Simulation summary

Formula & Symmetry & Case & Method & Remark & Result \\
\hline
uncovered 4H-SiC(11-20) & - & etch step CCl4(g) → CCl3 (on 1 Si) + Cl (on 1 Si), where the CCl3 is held only through its Cl, with no bond from its C to the surface (CCl4 breaking its C-Cl bond), 1.07 nm² slab cell & RPBE//r2SCAN+rVV10 & not checked against measurements & activation energy Ea, referenced to the adsorbed state 0.02 eV; apparent activation barrier relative to the separated reactants 0.20 eV; overall energy barrier (largest energy rise from any state to any later state) 0.20 eV \\
H2O-mediated scission of the Si-N bond in SiF₂-NH of the SiF₂NH(SiH₂NH) ring (Si3N4 cluster model) in aqueous solution & - & extra explicit H2O: 3, medium: pure water, mechanism: associative & ωB97M-V/SMD//B3LYP-D4 & this method missed its lab check & ΔEel(separated reactants → product complex) -183.0 kJ mol⁻¹ \\
additional N atom in a-Ir₄₅Ta₅₅ & - & averaged over the simulated samples & DFT (r2SCAN) & not checked against measurements; a learned potential made the glass & ZPE correction to Es at the most stable site from N₂ gas 0.02 eV; zero-point vibrational energy correction to the activation energy of permeation, with respect to N₂ gas -0.01 eV; zero-point vibrational energy correction to the activation energy of diffusion -0.03 eV \\
Ca-doped polar orthorhombic Hf₀.₅Zr₀.₅O₂ (Pca2₁) with Ca on 6.25% of cation sites and charge-compensating vacancies on 3.12% of O sites & - & polar-phase (001) in-plane lattice, ε∥ = +2%, this phase in its lowest-energy epitaxial orientation, single quasirandom Hf₁₅Zr₁₅Ca₂O₆₂ supercell & DFT (r2SCAN) & not checked against measurements & relative energy with respect to the ferroelectric Pca2_1 film -17.6 meV per formula unit \\
tetragonal SrTiO₃ & I4/mcm, No. 140 & Hᵢ defect, charge +1, C1 but nearly C2v symmetry, atom: the defect's H, with 1 O, 2 Ti and 2 Sr as neighbours & DFT (r2SCAN) & the perfect host has unstable modes in r2SCAN & H···A distance (A = nearest acceptor faced by O–H, here O) 2.03 Å; O···O separation in the O–H···O contact with the nearest acceptor that the bond faces 2.69 Å; O-H···O angle to the nearest acceptor that the O-H bond points toward 124 deg \\
Fe dissolved interstitially in a-SiCN:H with 39% H & - & q = +1, average of the lowest-energy sites of the cells & DFT (r2SCAN) & the glass is a bond-switching model & QB(Fe) 0.74 e; total spin magnetic moment 3 μ_B \\
α-Al₂O₃ & R-3c, No. 167 & Ca_Al-V_O, charge 0, spin 1/2, about C1 symmetry, nucleus: O with 4 Al at 1.85 to 1.98 Å, 1.96 Å from the atom with the most spin & hybrid DFT (HSE06) & - & principal component of A(¹⁷O) with the smallest absolute value -41.3 MHz; intermediate-magnitude principal value of the ¹⁷O hyperfine tensor -41.5 MHz; ¹⁷O principal hyperfine coupling constant (largest in magnitude) -62.3 MHz; A_iso^core(¹⁷O) 4.79 MHz \\
wurtzite CdS (P6₃mc) containing 1.2×10²¹ cm⁻³ of Cl on the S site (6.25% substitution) & - & periodically arranged neutral impurities, cell dimensions from r2SCAN+rVV10 for the undoped crystal, no spin-orbit interaction & LAK on r2SCAN geometries & the same calculation in HSE06 missed its lab check & m*_opt ∥ c (undoped host, rigid bands, same n) 0.490 m₀; optical effective mass normal to c of the undoped host at the same electron density in the rigid-band approximation 0.518 m₀ \\
reaction of WH(CH₃)₅ with H₂ to form WH₂(CH₃)₄ and CH₄ in the gas phase & - & - & r2SCAN-D4//ωB97X-D3(BJ) & the same calculation in ωB97M-V missed its lab check on activation energies & activation enthalpy at 298 K relative to the separated reactants on the singlet surface 27.6 kJ mol⁻¹ \\
hydroxylated monoclinic HfO2(-111), with 2.3 terminal OH and 2.3 bridging OH per nm² & - & band of the antisymmetric Hf-O stretch of O bonded to three Hf and Si (one mode per cell) at the reacting site after the step O-H* + SiH3(NSi2H6) → O-SiH3* + disilazane, 1.3 nm² cell & rev-vdW-DF2 & not checked against measurements; the product may have lower forms; less sure, as it couples to atoms that were held & IR intensity per cell from the dynamic dipole normal to the surface 1.2 km/mol \\
amorphous Sc2O3 & - & one N2 molecule, at one cell's bottleneck, in a ring of 4 Sc and 4 O atoms, centred 0.56 Å from the nearest atom of the undisturbed glass, closest contact N to Sc 2.19 Å & rev-vdW-DF2 on r2SCAN+rVV10 geometries & not checked against measurements; a learned potential made the glass; bonds of the glass change; for the intact gas, which may also react with the glass; a lower path may be missing & permeation activation energy EP (maximum along the most favorable pathway through the glass, measured from the free gas) 4.11 eV; bottleneck energy of the easiest diffusion path through the glass, relative to the most stable site 2.17 eV \\
cubic Y₂O₃ & Ia-3, No. 206 & Gaᵢ defect, at the energy minimum of the migration path & DFT (r2SCAN) & not checked against measurements & Ω_rel for q = +3 with EF at the valence-band maximum 16.4 Å³; relaxation volume at charge +3, Fermi level at the bottom of the conduction band 29.4 Å³ \\
cubic BN & - & Fe_B defect, μ_tot(q = +1) = 0 μB, μ_tot(q = 0) = 1 μB, q = 0 in a metastable atomic configuration & HSE06 + one-dimensional multiphonon theory & a lower electronic state was found; other routes probably dominate; such values missed their lab check badly, and real capture can be far faster & direct non-radiative multiphonon capture cross-section for holes at 300 K, defect initially in charge state 0 4.8e-20 cm²; direct non-radiative multiphonon capture cross-section for holes at 150 K, defect initially in charge state 0 4.9e-20 cm²; direct non-radiative multiphonon capture cross-section for holes at 450 K, defect initially in charge state 0 7.2e-20 cm²; hole capture coefficient Cp at 300 K by direct multiphonon capture, initial charge state 0 5.6e-13 cm³/s; thermal activation energy of σp near 300 K, hole capture by the defect in charge state 0 0.01 eV \\
AlN & - & Zn_Al-Hᵢ, total magnetic moment 1 μB for q = +1 and 0 μB for q = 0 & DD-r2SCAN + one-dimensional multiphonon theory with HSE06 coupling & other routes probably dominate; such values missed their lab check badly, and real capture can be far faster & direct non-radiative multiphonon capture cross-section for holes at 300 K, defect initially in charge state 0 1.3e-16 cm² \\
2H-WS₂:Cl (P63/mmc, [Cl] = 3.7×10²⁰ cm⁻³, 1% of S sites) & - & bulk van der Waals crystal, ordered neutral dopants, lattice fixed at undoped-host r2SCAN+rVV10 values, m (Cs) site, without spin-orbit coupling & LAK on r2SCAN+rVV10 geometries & not checked against measurements; another form is close in energy, and other methods may prefer it & impurity scattering potential for electrons (rms matrix element times cell volume) at q = 0.79 Å⁻¹ and 0.02 eV from the conduction band edge 43 eV Å³ \\
TaN & P-62m, No. 189 & Re diffusion via vacancies, substituting for Ta, as a complex with a vacant Ta site & DFT (r2SCAN) & - & net atomic charge of Re from Bader analysis, lowest-energy state 0.47 e; magnetic moment of the rhenium atom in the minimum-energy configuration 0 μ_B; defect relaxation volume in the ground state -5.6 Å³; d_min(Re-N) in the lowest-energy configuration 1.98 Å \\
substrate-free (010) film of beta-Ga₂O₃ (C2/m) made up of 10 cationic layers & - & Miller indices refer to a 12.2 × 3.0 × 5.8 Å cell, 2 O per 69 Å² cell on each surface replaced by 2 Cl each & r2SCAN+rVV10 & not checked against measurements & average bond length in cation layer 1 from the surface (averaged over both surfaces) 1.985 Å; average bond length in cation layer 2 from the surface (averaged over both surfaces) 1.919 Å; average bond length in cation layer 3 from the surface (averaged over both surfaces) 1.928 Å; average bond length in cation layer 4 from the surface (averaged over both surfaces) 1.928 Å; average bond length in cation layer 5 from the surface (averaged over both surfaces) 1.929 Å \\
zero-bias MIM junction of FE Hf₀.₅Zr₀.₅O₂(111) (Pca2_1) with Ru(0001) on both sides & - & 6 cation planes thick, ordered alloy, hcp Ru strained to fit the film, abrupt single-domain model, polarization counted from cubic fluorite, with V in place of all the outermost cations and 1/2 O added for each outermost cation at its top interface & PBEsol on r2SCAN+rVV10 geometries & not checked against measurements & energy difference between polarization states (up minus down) -0.47 J m⁻² \\
gas-phase ligand exchange between TiH₃Br and SiH₄ to form TiH₄ and SiH₃Br & - & - & ωB97X-D3(BJ) & - & new Ti–H bond length in the first product 1.69 Å; Ti-H Mayer BO (bond formed, product 1) 0.97; q_Hirshfeld(Ti) in product 1 0.57 e; r_Si–Br (new bond in product 2) 2.21 Å; Mayer bond order of the second product's new silicon–bromine bond 1.13; Hirshfeld charge on Si in the second product 0.31 e \\
aqueous cleavage of the Sn-O bond of Sn(CH3)(OH)2-OSn(OH)2CH3 (a cluster model of a tin-oxo resist) by HF2⁻ with NH4⁺ & - & pathway with the new ligand coordinating to the metal first, 3 additional explicit waters, preformed etchant complex at 1 mol/L & ωB97M-V/C-PCM//B3LYP-D4 & this method missed its lab check; includes the metal's uptake of water; the metal may hold too few waters; forms with a further bridge, which can be much lower, were left out & ΔG of INT3 vs. separated reactants (bond intact, new ligand other than H2O on the metal, 25 °C) -89.1 kJ mol⁻¹; free energy of the Sn–O bond-breaking transition state TS4 relative to the isolated reactants at 25 °C -55.3 kJ mol⁻¹; ΔG(separated reactants → product complex) at 25 °C -64.8 kJ mol⁻¹ \\
amorphous In-Ga oxide (In:Ga = 1:2) & - & In atom (bonded to 6 O at 2.10 to 2.39 Å), defect-free, quenched sample 7 & LAK on r2SCAN geometries & such values missed their lab check, which had only other elements; a learned potential made the glass & QCC C_Q for In-115 147 MHz \\
clean (100) surface of TiN & - & one impact of a neutral 50 eV Ar atom, incident at 75° from the normal, on a line that passes 1.63 Å from N at the top and 1.45 Å from Ti 0.2 Å below the top, slab at 0 K, depths below the host's highest atom, negative above it & r2SCAN molecular dynamics & one trajectory, not a mean & ΔE_pot(t = 152 fs) 2.17 eV; ΔE_pot(t = 193.5 fs) 2.21 eV \\
MgO & - & Ga_Mg-Ti_Mg, most stable geometry for each charge state & hybrid DFT (HSE06) & not checked against measurements & (−/+) defect level above the top of the valence band 5.58 eV; pressure derivative of the (+1/-1) level position above the valence-band maximum 41 meV/GPa; d(EC − ET)/dp, +1/-1 level 23 meV/GPa \\
a-InZnO (In:Zn = 2:1) & - & O atom (bonded to 3 In and 1 Zn; 2.73 Å from the defect) at an O vacancy holding one H (charge -1; as H on metal; the missing O was bonded to 3 In; nearest metals In at 1.8 Å, In at 2.1 Å, In at 2.7 Å, In at 3.5 Å and In at 3.6 Å) & LAK on r2SCAN geometries & such values missed their lab check; a learned potential made the glass; it may ionize in a larger cell; metals trap two of the electrons, and in HSE06 such forms are almost never as stable as charge +1 & C_Q(¹⁷O) -1.91 MHz \\
C & Fd-3m & Al on C's site next to B on C's site, charge +1, spin 1/2, about Cs symmetry & PBEsol on HSE06 geometries & probably depends on the cell's size & total net spin on aluminum atoms 0.04 electrons; total net spin on boron atoms 0.01 electrons; total net spin on carbon atoms 0.95 electrons \\
bare Cu(100) & - & reaction SiH2Cl2 → SiH2Cl* + Cl* (dissociative adsorption), 1.01 nm² cell & transition-state theory on RPBE//r2SCAN+rVV10 & r2SCAN+rVV10 missed its lab check on barriers & log10 of the gas-surface reaction rate in s⁻¹ per free site at a reactant gas pressure of 1 Torr and 300 °C -4.4; log10 of the gas-surface reaction rate in s⁻¹ per free site at a reactant gas pressure of 1 Torr and 400 °C -3.5 \\
sulfur outdiffusion at the niobium (110) surface & - & 1.6 S atoms/nm², from the lowest-energy site at a depth of 2.15–4.3 Å to the lowest-energy site within 2.15 Å below the surface & r2SCAN+rVV10 + harmonic transition-state theory on rescaled rev-vdW-DF2 geometries and vibrations & not checked against measurements & rate constant at 200 °C expressed as log₁₀(k/s⁻¹) -5.2; rate constant at 300 °C expressed as log₁₀(k/s⁻¹) -2.1; rate constant at 400 °C expressed as log₁₀(k/s⁻¹) 0.2 \\
reaction N2H4* → 2 NH2* on Ru(10-15) precovered with 1.2 dmpd per nm² & - & 1.69 nm² cell, dmpd: 2,4-dimethylpentadienyl & RPBE//rev-vdW-DF2 & not checked against measurements & energy change of the surface reaction, each species adsorbed on its own -2.52 eV \\
Al(111) (clean surface) & - & ordered monolayer of the phosphonic acid C6H7O3P (R-PO(OH)2 → RPO3H* + ½ H2, R = phenyl), surface density 4.84 molecules per nm², 2 in each cell & r2SCAN+rVV10 on rev-vdW-DF2 geometries & this kind of calculation missed its lab check; such changes were mostly too negative; a thicker slab binds a little more weakly & work function change upon coating -2.16 eV \\
the product complex of the gas-phase protolysis Ni(CH2CHCH2)2 + HBr → Ni(CH2CHCH2)Br + CH3CHCH2 & - & singlet & r2SCAN-D4//ωB97X-D3(BJ) & not checked against measurements & ΔH(298 K) relative to separated reactants -127.8 kJ mol⁻¹ \\
bare Ir(111) & - & C atom (in C2H5; bonded to 2 H and C, and to Ir of the surface; one of 2 alike) of reacted GaEt3 (split into C2H5Ga (on Ir) and 2 × C2H5 (on Ir)), coverage 0.98 per nm² & RPBE ΔSCF on r2SCAN+rVV10 geometries & its lab check passed, but had no case like this; other products may be lower & BE(C 1s) relative to the Fermi edge with single-line experimental calibration 283.06 eV \\
NO adsorbed on fluorinated wurtzite ZnO(10-10), with 11.9 F per nm² & - & coverage 0.75 per nm², intact & RPBE-D3//r2SCAN+rVV10 & not checked against measurements; the gap nearly closes, so it's sensitive to the cell and method; the surface is metastable, as it has a lower form & E_ads (negative for stable adsorption) -0.24 eV \\